DFT results

- the Mo adatom on Si-terminated C11b MoSi2(101), ideal cut, lowest-energy termination: DFT-PBEsol (remark: the same calculation in r2SCAN missed its lab check on pure metals' adatoms; a lower path may exist; this ideal face wouldn't be stable in equilibrium) migration barrier perpendicular to [010] 1.69 eV
- cubic Mo3Si (Pm-3n), vanadium interstitial migration: PBEsol on r2SCAN geometries (remark: not checked against measurements) migration barrier in all three dimensions 0.68 eV, solution energy at the highest saddle point, relative to bulk V 6.90 eV
- diffusion of the pair of substitutional Sn and a vacancy on Si sites along the (211) twin boundary in C11b WSi2: DFT-PBEsol (remark: not checked against measurements) barrier height for diffusive migration along [1-20] 2.42 eV, barrier height for diffusive migration along [21-5] 2.42 eV, migration barrier along the easiest direction, referenced to bulk 1.47 eV
- diffusion of the interstitial O along the coincidence interface of Al3Sc(111) with Si-terminated 3C-SiC(111), matched at 4:13 surface cells, rotated by 13.9°, SiC strained by 4.1% and 4.1%: DFT-r2SCAN (remark: this method missed its lab check; an idealized interface) barrier height for diffusive migration along [10-1] 1.86 eV, barrier height for diffusive migration along [-12-1] 1.86 eV, migration barrier along the easiest direction, referenced to bulk 1.27 eV, migration barrier in the easiest direction minus the bulk's, plus the segregation energy -0.29 eV
- RuSi (Pm-3m), Cr migration by the interstitial mechanism: RPBE on r2SCAN geometries (remark: not checked against measurements; too small to resolve in some methods) migration barrier in all three dimensions 0.12 eV, migration barrier for purely interstitial diffusion, without occupying a host lattice site 0.12 eV
- Ti2CN (I41/amd), Fe migration by the interstitial mechanism, an ordered alloy: DFT-r2SCAN (remark: not checked against measurements) energy barrier for migration parallel to [100] 0.40 eV, migration barrier in all three dimensions 1.06 eV, solution energy at the highest saddle point, relative to bulk Fe 6.89 eV
- IrSi (Pnma), Cu migration by the interstitial mechanism, axes b < a < c: optB86b-vdW on r2SCAN geometries (remark: not checked against measurements) energy barrier for migration parallel to [010] 1.09 eV, migration energy in the (100) plane 1.53 eV, migration barrier in all three dimensions 1.56 eV, solution energy at the highest saddle point, relative to bulk Cu 2.62 eV
- cubic HfC (Fm-3m), Ir diffusion by exchange with a vacancy, on C's site, paired with a vacancy of C: optB86b-vdW on r2SCAN geometries (remark: not checked against measurements; activation energies built on it missed their lab check) migration barrier in all three dimensions 3.36 eV, highest saddle-point energy for solute jumps, relative to the most stable solute–vacancy pair 1.42 eV
- tetragonal NbAl3 (I4/mmm), Mn diffusion by exchange with a vacancy, on Al's site, paired with a vacancy of Al: optB86b-vdW on r2SCAN geometries (remark: not checked against measurements; activation energies built on it missed their lab check) migration energy in the (001) plane 1.17 eV, upper bound on the 3D migration barrier 1.37 eV, highest saddle-point energy for solute jumps, relative to the most stable solute–vacancy pair 1.17 eV
- cubic NiAl (Pm-3m), La diffusion by exchange with a vacancy, on Al's site, paired with a vacancy of Al: DFT-r2SCAN (remark: not checked against measurements; activation energies built on it missed their lab check) migration barrier in all three dimensions 3.21 eV, highest saddle-point energy for solute jumps, relative to the most stable solute–vacancy pair 3.21 eV
- (011) twin-boundary diffusion of interstitial B in C54 TiSi2, with a the shortest axis and c the longest: DFT-r2SCAN (remark: not checked against measurements) barrier height for diffusive migration along [100] 1.82 eV, barrier height for diffusive migration along [01-1] 1.60 eV, migration barrier along the easiest direction, referenced to bulk -0.10 eV, migration barrier in the easiest direction minus the bulk's, plus the segregation energy -0.19 eV
- cubic NiSi2 (Fm-3m), Be interstitial migration: DFT-r2SCAN (remark: not checked against measurements) migration barrier in all three dimensions 0.80 eV, solution energy at the highest saddle point, relative to bulk Be 3.68 eV
- NbB2 (P6/mmm), Si migration by the interstitial mechanism: HSE06 on r2SCAN geometries (remark: not checked against measurements; a hybrid on so coarse a k-mesh is unreliable in a metal) migration energy in the (001) plane 3.61 eV
- TiSi (Pnma), Si migration by the vacancy mechanism, self-diffusion, axes b < c < a: DFT-r2SCAN (remark: not checked against measurements; activation energies built on it missed their lab check) migration barrier in all three dimensions 2.91 eV
- RuAl (Pm-3m), In migration by the vacancy mechanism, on Al's site, paired with a vacancy of Al: DFT-r2SCAN (remark: not checked against measurements; a structure wasn't relaxed in its final electronic state; an upper bound; activation energies built on it missed their lab check) migration barrier in all three dimensions 3.63 eV, highest saddle-point energy for solute jumps, relative to the most stable solute–vacancy pair 3.55 eV
- trigonal Ta2C (P-3m1), Rh diffusion by exchange with a vacancy, on Ta's site, paired with a vacancy of Ta: optB86b-vdW on r2SCAN geometries (remark: not checked against measurements; activation energies built on it missed their lab check) migration energy in the (001) plane 3.08 eV, upper bound on the 3D migration barrier 5.47 eV, highest saddle-point energy for solute jumps, relative to the most stable solute–vacancy pair 3.00 eV